Simulation summary

According to PBEsol on r2SCAN geometries, vacancy-assisted Y migration in NbN in P-6m2 (on the Nb sublattice, in a pair with one Nb vacancy) (remark: not checked against measurements) has a solute–vacancy binding enthalpy at 0 K (positive when the pair is bound) of 0.73 eV.

According to PBEsol on r2SCAN geometries, vacancy-assisted Zr migration in ScAl in Pm-3m (on the Sc sublattice, in a pair with one Sc vacancy) (remark: not checked against measurements) has a solute–vacancy binding enthalpy at 0 K (positive when the pair is bound) of 0.08 eV.